Calculated properties

According to DFT (PBEsol), tetragonal LaIr2Ga2 (P4/nmm) has an energy of formation of -0.7 eV/atom.
At the r2SCAN+SOC level, SrIr2CuGa4 (R-3m) (remark: doubtful: it includes the strain energy of another functional's geometry) shows an energy of formation of -0.4 eV/atom.